DFT results

Task: estimate the r2SCAN result for tetragonal Ta5GaSn2(112) in No. 140.
Answer: surface formation energy 1.98 J/m2

Task: estimate the the bands' velocities (r2SCAN, with PBEsol's spin-orbit correction) result for LaGeBi in Cmcm.
Answer: unscreened free-carrier plasma energy (r2SCAN meta-GGA, any SOC correction included) 3.62 eV

Q: What does Boltzmann equation in r2SCAN give for trigonal Ag2InAlO4 in No. 164?
A: The proportion of κL due to wave-like phonon tunnelling at 300 K (Boltzmann equation, r2SCAN) is 1.42 %, the lattice thermal conductivity anisotropy ratio κ_max/κ_min at 300 K (BTE, r2SCAN) is 1.26, the smallest principal value of the lattice thermal conductivity tensor at 300 K from the Boltzmann transport equation with r²SCAN is 14.37 W/(m K), the mean relative phonon linewidth at 300 K (BTE, r2SCAN) is 1.94 % and the κl,avg (300 K, phonon BTE, r2SCAN) is 15.62 W/(m K).

Q: What does r2SCAN give for orthorhombic HfNiBi in No. 51?
A: The density is 11.01 g cm⁻³, the formation energy with respect to competing phases is -55 meV per atom, the cohesive energy per atom is 4.83 eV/atom and the DOS at the Fermi level is 0.50 per eV per atom.

Q: What does PBE0 give for monoclinic SrHfGeO5 in No. 15 (remark: without LO-TO splitting)?
A: The highest phonon wavenumber at q = 0 (without LO–TO splitting) is 875 1/cm.

Task: estimate the r2SCAN's bands fitted to HSE06's (with spin-orbit coupling) result for orthorhombic magnesium niobate (MgNb2O6) in No. 60.
Answer: HSE06 band gap of the underlying bands, including spin–orbit coupling 5.20 eV

Task: estimate the r2SCAN+rVV10 result for the (130) surface of Er2NiIn2Sn4 in Cmmm (no spin).
Answer: work function φ 4.30 eV

Q: What does r2SCAN+rVV10 give for hexagonal Tb3CuSnSe7 in No. 173?
A: The cell volume per atom is 24.0 Å³/atom.

Task: estimate the r2SCAN+rVV10 result for hexagonal gallium telluride(0001).
Answer: surface formation energy 0.12 J/m2

Q: What does r2SCAN+rVV10 give for monoclinic Dy4MgS7(31-1) in No. 8?
A: The surface formation energy is 0.83 J/m2.

Task: estimate the r2SCAN result for orthorhombic BaCaTi2O6 in No. 25.
Answer: G 67 GPa and Young's modulus E 168 GPa

Q: What does r2SCAN+rVV10 give for cubic Rb2HgAsBr6(221) in No. 225 (remark: perhaps lowered by a distortion)?
A: The surface formation energy is 0.16 J/m2.

Q: What does r2SCAN+rVV10, from the Fermi surface give for cubic Cs2MgInBr6 in No. 225?
A: The mean plasma frequency is 1.78 eV.

Task: estimate the r2SCAN+U result for triclinic Cu6Mn9O20 in No. 2.
Answer: ΔEf -1.57 eV/atom

Task: estimate the HSE06 result for rhombohedral In6MoO12 in No. 148.
Answer: magnetic moment 0.00 μB/atom

Q: What does r2SCAN give for monoclinic Li9BaZn3 in No. 12?
A: The density is 2.47 g cm⁻³, the formation energy with respect to competing phases is 28 meV per atom, the cohesive energy per atom is 1.66 eV/atom and the DOS at the Fermi level is 0.48 per eV per atom.

Task: estimate the r2SCAN result for monoclinic Mn3Pd7(010) in No. 12.
Answer: surface formation energy 1.70 J/m2

Task: estimate the r2SCAN result for hexagonal Sc3PtAl3Ge2 in No. 189.
Answer: density 5.87 g cm⁻³, formation energy with respect to competing phases -31 meV per atom, cohesive energy per atom 4.98 eV/atom and DOS at the Fermi level 0.44 per eV per atom

Task: estimate the HSE06 result for Mg2SnSiN4 in I-42m (temperature: 300).
Answer: phonon thermal conductivity in the direction of highest conductivity at 300 K from HSE06 Boltzmann transport calculations 54.52 W/(m K), Tr(κL)/3 of the isotope-pure crystal at 300 K from the phonon Boltzmann equation with HSE06 56.52 W/(m K), τ_4ph⁻¹/τ_tot⁻¹ for heat-carrying phonons at T = 300 K (HSE06, Boltzmann equation) 1.5 %, mean free path above which phonons carry half of the heat at 300 K (Boltzmann transport, HSE06) 208.3 nm, a-axis lattice thermal conductivity at 300 K (BTE, HSE06) 54.52 W/(m K) and κ_lat along the b axis at 300 K from the phonon Boltzmann equation in HSE06 54.52 W/(m K)

Task: estimate the HSEsol result for orthorhombic Rb4SnO3 in No. 61.
Answer: theoretical minimum direct energy gap 2.91 eV, theoretical energy gap including spin-orbit interaction 2.87 eV, density 4.45 g cm⁻³ and formation energy with respect to competing phases 6 meV per atom

Task: estimate the r2SCAN+U+rVV10 result for orthorhombic Y3WO7 in No. 63.
Answer: cell volume per atom 13.0 Å³/atom

Q: What does PBEsol give for Pr3RuGe2 in Pnma (remark: 4f moments left out)?
A: The magnetic moment is 0.00 μB/atom.

Task: estimate the r2SCAN result for the (105) surface of Tc4FeAl5 in Pmmm.
Answer: work function φ 4.40 eV

Task: estimate the phonons alone in PBEsol, with the spins held in order, at 300 K result for tetragonal Fe3Pt4Cu in No. 123.
Answer: resistivity due to electron-phonon scattering at 300 K 4.66 μΩ-cm and mean free path of conduction electrons at 300 K limited by lattice vibrations alone 35.0 nm